Calculated properties

[rev-vdW-DF2] F-transfer step from adsorbed RhF4 to the Rh(111) surface, RhF4* → RhF3* + F*: Rh-F distance in the transition state (breaking bond) = 2.50 Å, magnitude of the transition state's imaginary frequency (rigid slab) = 141 cm-1, net Bader charge on the adsorbate in the transition state = -1.22 e, zero-point correction to the forward barrier = -0.02 eV